{"formula": "wurtzite CdO", "sg": "P63mc", "xc": "r2SCAN", "mass density [g/cm3]": 6.57, "E_hull (compound itself excluded from the hull) [meV per atom]": 76, "crystal binding energy relative to isolated atoms [eV per atom]": 3.12, "experiment": "CdO (Fm-3m): density 8.238 g/cm³; CdO (rocksalt, Fm-3m): cohesive energy 3.2 eV per atom"}
{"formula": "LiCa₂CuN₂", "sg": "P4₂/mnm", "xc": "r2SCAN", "mass density [g/cm3]": 3.25, "E_hull (compound itself excluded from the hull) [meV per atom]": -43, "crystal binding energy relative to isolated atoms [eV per atom]": 3.96}
{"formula": "Ba₃SnO₅", "sg": "I4/mcm", "xc": "r2SCAN", "mass density [g/cm3]": 6.10, "E_hull (compound itself excluded from the hull) [meV per atom]": 111, "crystal binding energy relative to isolated atoms [eV per atom]": 5.15}
{"formula": "Ca₂PN₃", "sg": "Cmce", "xc": "r2SCAN+U+rVV10", "mass density [g/cm3]": 3.41, "E_hull (compound itself excluded from the hull) [meV per atom]": -238}
{"formula": "CaNb₃O₆", "sg": "Immm", "xc": "r2SCAN", "mass density [g/cm3]": 5.65, "E_hull (compound itself excluded from the hull) [meV per atom]": 12, "crystal binding energy relative to isolated atoms [eV per atom]": 6.72}
{"formula": "HoPt", "sg": "Cmcm", "xc": "r2SCAN", "mass density [g/cm3]": 13.86, "E_hull (compound itself excluded from the hull) [meV per atom]": 10, "electronic density of states at the Fermi level N(EF) [per eV per atom]": 0.62}
{"formula": "Ba₂Hg₃Tl₃", "sg": "Amm2", "case": "spin polarization neglected", "xc": "r2SCAN", "mass density [g/cm3]": 9.65, "crystal binding energy relative to isolated atoms [eV per atom]": 1.88, "electronic density of states at the Fermi level N(EF) [per eV per atom]": 0.721}
{"formula": "Ba3Mn2O8", "sg": "R-3m", "xc": "r2SCAN", "mass density [g/cm3]": 5.34, "E_hull (compound itself excluded from the hull) [meV per atom]": -62, "crystal binding energy relative to isolated atoms [eV per atom]": 5.28, "experiment": "density 5.25 g/cm³"}
{"formula": "Ca₂Al₄Si₅O₁₈", "sg": "Cccm", "xc": "r2SCAN", "mass density [g/cm3]": 2.45, "E_hull (compound itself excluded from the hull) [meV per atom]": 23, "crystal binding energy relative to isolated atoms [eV per atom]": 6.41}
{"formula": "HfZrSeS₅", "sg": "Pm", "xc": "rev-vdW-DF2", "mass density [g/cm3]": 4.99, "E_hull (compound itself excluded from the hull) [meV per atom]": 6}
{"formula": "Cs₃SCl", "sg": "Pnma", "xc": "r2SCAN", "mass density [g/cm3]": 3.23, "E_hull (compound itself excluded from the hull) [meV per atom]": 76, "crystal binding energy relative to isolated atoms [eV per atom]": 2.82}
{"formula": "Ba₄Hf₃O₁₀", "sg": "I4/mmm", "xc": "r2SCAN", "mass density [g/cm3]": 7.87, "E_hull (compound itself excluded from the hull) [meV per atom]": 0, "crystal binding energy relative to isolated atoms [eV per atom]": 6.85}